Task: estimate the PBEsol result for TaAl3 (I4/mmm) (D022 structure, under a constant hydrostatic pressure of 8 GPa, in shear on (001) along [010], other stresses relaxed, stress and strain counted from the hydrostatic state).
Answer: true stress in shear at 21% strain 20.1 GPa

Task: estimate the r²SCAN result for hafnium disilicide (Cmcm) (C49 structure with c < a < b, shearing of (100) planes toward [001], other stresses fully relaxed).
Answer: true stress in shear at 1.4% strain 1.80 GPa, true stress in shear at 3.5% strain 4.45 GPa, true stress in shear at 7% strain 8.62 GPa and true stress in shear at 10.5% strain 12.3 GPa

Q: What does PBEsol give for ruthenium monosilicide (Pm-3m) (under (110)[1-11] shear, all other stress components relaxed)?
A: The true stress in shear at 1.4% strain is 1.80 GPa, the true stress in shear at 3.5% strain is 4.69 GPa, the true stress in shear at 7% strain is 9.61 GPa and the true stress in shear at 10.5% strain is 13.9 GPa.

Q: What does RPBE give for beryllium (P63/mmc) (under (0001)[2-1-10] shear, all other stress components relaxed)?
A: The true stress in shear at 1.4% strain is 2.25 GPa, the true stress in shear at 3.5% strain is 5.56 GPa, the true stress in shear at 7% strain is 10.7 GPa, the true stress in shear at 10.5% strain is 14.9 GPa, the true stress in shear at 14% strain is 17.9 GPa and the true stress in shear at 15.8% strain is 18.6 GPa.

Task: estimate the r²SCAN result for silicon nitride (P31c) (α-Si3N4 structure type, shear on the (11-20) plane along [0001], all other stress components relaxed) (remark: the indices depend on the axes' setting, which may be turned 180° about c from the usual one).
Answer: true stress in shear at 1.4% strain 1.91 GPa, true stress in shear at 3.5% strain 4.79 GPa, true stress in shear at 7% strain 9.57 GPa, true stress in shear at 10.5% strain 14.3 GPa, true stress in shear at 14% strain 18.8 GPa and true stress in shear at 17.5% strain 23.0 GPa

Task: estimate the r²SCAN result for hafnium nitride (Fm-3m) (under (110)[1-10] shear, all other stress components relaxed).
Answer: true stress in shear at 1.4% strain 3.68 GPa, true stress in shear at 3.5% strain 8.88 GPa and true stress in shear at 7% strain 16.7 GPa

Q: What does RPBE give for copper(I) iodide (F-43m) (under (111)[11-2] shear, all other stress components relaxed)?
A: The true stress in shear at 37.6% strain is 1.98 GPa.

Task: estimate the PBEsol result for calcium oxide (Fm-3m) (under (110)[1-10] shear, all other stress components relaxed).
Answer: true stress in shear at 1.4% strain 1.18 GPa, true stress in shear at 3.5% strain 2.92 GPa, true stress in shear at 7% strain 5.61 GPa and true stress in shear at 10.5% strain 7.91 GPa

Task: estimate the r²SCAN result for iron monoaluminide (Pm-3m) (under (110)[001] shear, all other stress components relaxed) (remark: a lower, probably false magnetic state was set aside; run without spin, though a magnetic state lies lower at the highest stress).
Answer: true stress in shear at 1.4% strain 2.28 GPa, true stress in shear at 3.5% strain 5.65 GPa, true stress in shear at 7% strain 10.9 GPa, true stress in shear at 10.5% strain 15.6 GPa and true stress in shear at 14% strain 19.3 GPa

Task: estimate the r²SCAN result for palladium monosilicide (Pnma) (structure type MnP, b < a < c, shear plane (010), shear direction [100], all other σij = 0).
Answer: true stress in shear at 21% strain 8.99 GPa, true stress in shear at 24.5% strain 8.89 GPa and true stress in shear at 28% strain 8.52 GPa

Task: estimate the RPBE result for indium arsenide (F-43m) (under (001)[100] shear, all other stress components relaxed).
Answer: true stress in shear at 21% strain 6.02 GPa, true stress in shear at 24.5% strain 6.64 GPa, true stress in shear at 28% strain 7.13 GPa, true stress in shear at 29.8% strain 7.14 GPa, true stress in shear at 30.6% strain 7.06 GPa and true stress in shear at 31.5% strain 6.78 GPa

Q: What does PBEsol give for molybdenum disilicide (P6222) (C40 phase, pure shear stress on the (0001) plane in the [01-10] direction) (remark: treated as a metal, though r2SCAN gives it a small gap)?
A: The true stress in shear at 21% strain is 25.1 GPa and the true stress in shear at 24.5% strain is 24.2 GPa.

Q: What does r²SCAN give for cadmium selenide (F-43m) (under (111)[1-10] shear, all other stress components relaxed)?
A: The true stress in shear at 21% strain is 1.74 GPa, the true stress in shear at 24.5% strain is 1.88 GPa, the true stress in shear at 28% strain is 2.00 GPa, the true stress in shear at 31.5% strain is 2.10 GPa, the true stress in shear at 35% strain is 2.15 GPa and the true stress in shear at 36.8% strain is 2.13 GPa.

Task: estimate the PBEsol result for beryllium selenide (F-43m) (under (111)[-1-12] shear, all other stress components relaxed).
Answer: true stress in shear at 1.4% strain 0.64 GPa, true stress in shear at 3.5% strain 1.65 GPa, true stress in shear at 7% strain 3.44 GPa, true stress in shear at 10.5% strain 5.32 GPa, true stress in shear at 14% strain 7.26 GPa and true stress in shear at 17.5% strain 9.16 GPa

Task: estimate the PBEsol result for platinum cobalt oxide (R-3m) (delafossite structure, in shear on (0001) along [01-10], other stresses relaxed).
Answer: true stress in shear at 21% strain 18.5 GPa, true stress in shear at 24.5% strain 21.8 GPa, true stress in shear at 28% strain 25.0 GPa, true stress in shear at 31.5% strain 27.9 GPa, true stress in shear at 35% strain 29.4 GPa and true stress in shear at 36.8% strain 29.0 GPa

Q: What does PBEsol give for silicon carbide (P63mc) (6H, relaxed (pure) shear in the (0001)[1-100] system)?
A: The true stress in shear at 21% strain is 26.3 GPa, the true stress in shear at 24.5% strain is 27.4 GPa and the true stress in shear at 25.4% strain is 27.3 GPa.